Within r2SCAN+rVV10, a surface Cl atom (bonded to Ta of the adsorbate; 2.2 Å above the adsorbate-free surface's top heavy atom) beside reacted TaF5 (turned into ClF5Ta (with Cl from the slab, on Si)) on Si(100)-(2×1), with one Cl on each dimer atom (coverage 0.85 per nm²) (remark: other products may be lower) is found to have a r(Cl_surf–Ta_ads) of 2.32 Å.